Computed values

r2SCAN-D4//ωB97X-D3(BJ) predicts that the gas-phase dissociative electron attachment e⁻ + SiH2(OMe2) → SiH(OMe2) + H⁻ (remark: not checked against measurements) has a thermochemical threshold energy at 0 K of 2.49 eV. ωB97M-V//ωB97X-D3(BJ) gives the gas-phase electron-impact dissociative ionization e + MnH$_2$ → MnH⁺ + H + 2e (remark: not checked against measurements) a thermochemical threshold energy at 0 K of 10.04 eV.